Computed values

With r²SCAN molecular dynamics, we obtain for the recoil ejection of NH3 from the surface of GaN(0001), with NH2 on three in four of the top Ga atoms and NH3 on the rest (kick along the outward normal to the group NH3 as a whole, which has 1 N-Ga bond to the surface and whose N lies 0.55 Å below the highest atom, 1.05 nm² cell at 0 K, one trajectory after a recoil of 2.521 eV) (remark: may be off, as the trajectory didn't conserve energy well) a backward pull on the NH3 unit 10.3 fs into the trajectory of 1.79 eV/Å, a backward pull on the NH3 unit 23.8 fs into the trajectory of 1.15 eV/Å, a backward pull on the NH3 unit 40.3 fs into the trajectory of 0.43 eV/Å, a backward pull on the NH3 unit 59.8 fs into the trajectory of 0.23 eV/Å, a backward pull on the NH3 unit 82.3 fs into the trajectory of 0.19 eV/Å and a backward pull on the NH3 unit 107.8 fs into the trajectory of 0.09 eV/Å.